Task: estimate the DFT (PBEsol) result for CaSr3S4 in P4/mmm (remark: without LO-TO splitting).
Answer: top zone-centre optical mode 278 cm⁻¹